DFT results

Compound, Space group, System, Functional, Remark, E_vac − E_VBM [eV], lab value
rhombohedral Y2ScAlN4, R3m, "(11-20) facet, slab thickness = 6.6 Å", PBE, -, 3.2, -
Si, -, "(110) facet, d_slab = 13.6 Å, hydrogen termination", PBE, -, 4.7, -
MgO, -, "(110) facet, slab thickness = 19.3 Å", r2SCAN, -, 4.8, MgO (Fm-3m): ionisation energy = 9.1 eV (UPS)
NaBiTe2, R3m, "(11-20) surface, 5.2 Å film", PBE0@PBE, -, 6.0, -
LaSO, Cmce, "(110) surface, 5.4 Å film", PBEsol, -, 4.0, -
monoclinic SbGaSe2Te, C2/m, "two-dimensional structure, 2 layers thick", r²SCAN+D3(BJ), -, 5.2, -
In3P2Sb, I-4m2, "(100) surface, 10.8 Å film", PBEsol, -, 4.7, -
SrCaH4, -, "(010)-oriented slab, slab thickness of about 14 Å, indexed in the ordered cell, H atoms nearest the surface replaced with Br", PBE, -, 6.1, -
cubic CsO4Cl, -, "(001) facet, slab thickness = 4.0 Å", LDA, -, 7.1, -
B1 NaF, -, "(001) facet, slab thickness = 11.6 Å", revPBE+D3(BJ), -, 6.7, -
Al3BN4, -, two-dimensional structure, PBE, -, 5.3, -
InAlSe3, R3c, "(11-20) surface, 6.6 Å film", HSE06@PBE, -, 6.2, -
hexagonal BN, P-6m2, "two-dimensional structure, thickness 1 layer", optB88-vdW, -, 6.0, -
rhombohedral C, R-3m, "two-dimensional structure, 2 layers thick", LDA, -, 4.7, "C (graphene, P6/mmm): ionisation energy = 4.6 eV (monolayer)"
trigonal InGaAs2, P3m1, "(11-20) facet, slab thickness = 8.3 Å", PBEsol, -, 5.1, -
tetragonal Ga2AlSb3, I-4m2, "(100) facet, slab thickness = 4.4 Å", PBE+D4, -, 5.0, -
hexagonal WSeTe, P6_3mc, "two-dimensional structure, thickness 1 layer", LDA, doubtful, 5.3, -
tetragonal InGa2Sb3, I-4m2, "(100) facet, slab thickness = 6.6 Å", PBEsol+D3(BJ), -, 4.5, -
rhombohedral perovskite BiAlO3, -, "(11-20) facet, slab thickness = 10.7 Å", PBE0, -, 6.9, -
orthorhombic InGaS2, Pmn2_1, "(100) facet, slab thickness = 7.6 Å", PBE, -, 5.6, -
rhombohedral GaScN2, R3m, "(11-20) facet, slab thickness = 9.9 Å", PBE, -, 4.2, -
HfO2, -, "(101) film, about 9 Å thick", PBE, -, 6.9, -
Ta2O5, Cmmm, "(010) surface, 12.9 Å film", PBE0@PBE, -, 7.2, -
brucite MgH2O2, P-3m1, "sheet, 1 layer", r²SCAN+D4, -, 4.8, -
BP, P-6m2, "sheet, 2 layers", HSE06@PBE, doubtful, 5.5, -
2H-AlP, -, "(11-20) facet, slab thickness = 3.9 Å", LDA, -, 6.1, -
tetragonal ZrO2, P4_2/nmc, "(100) facet, slab thickness = 5.4 Å", PBEsol, -, 4.7, -
Cd3Se2Te, P3m1, "(11-20) surface, 9.0 Å film", PBE, -, 5.6, -
wurtzite InP, P63mc, "(11-20) surface, 4.1 Å film", r2SCAN, -, 5.8, InP (phase not stated): ionisation energy = 5.69 eV (photothreshold)
orthorhombic MgZn2O3, Cmc2_1, "(110) facet, slab thickness = 9.7 Å", PBE, -, 5.7, -
LaScAl2O6, Imm2, "(100) surface, 10.6 Å film", LDA, "doubtful: the cells may differ in a second way, such as a distortion that only some of them made, so their differences needn't come from the stated change", 5.9, -
rock-salt AlN, -, "(110) facet, slab thickness = 5.7 Å", PBE0@PBE, -, 5.9, "AlN (P63mc): ionisation energy = 9.5 eV (air-exposed epitaxial film, unchanged after sputter and anneal, synchrotron ARUPS)"